Simulation summary

a switching path (energies and Berry phases in r²SCAN) run on Mg₂Zr₅O₁₂ (space group #1) finished: theoretical polarization switching field = 75.3 MV/cm
a symmetry test for polarity (on r²SCAN's structure) run on PbBiO(AsO₄) (space group #12) finished: theoretical polarization switching field = 0 MV/cm
a symmetry test for polarity (on r²SCAN's structure) run on Cs₂Zr(BO₃)₂ (space group #166) finished: theoretical polarization switching field = 0 MV/cm
a symmetry test for polarity (on r²SCAN's structure) run on Bi₃SbO₇ (space group #2) finished: theoretical polarization switching field = 0 MV/cm
a symmetry test for polarity (on r²SCAN's structure) run on CsBiO2 (space group C2/c) finished: theoretical polarization switching field = 0 MV/cm